First-principles data

formula  symmetry  theory  remark  top optical phonon [cm-1]
orthorhombic SrB2O4  Pccn, no. 56  DFT (r2SCAN)  without LO-TO splitting  1429
Bi2O3  Pnma  r2SCANh  without LO-TO splitting  586
orthorhombic LiBiS2  Pnma, no. 62  DFT (r2SCAN)  without LO-TO splitting  426
rhombohedral YFeO3  R3c, no. 161  r2SCAN+U  without LO-TO splitting  658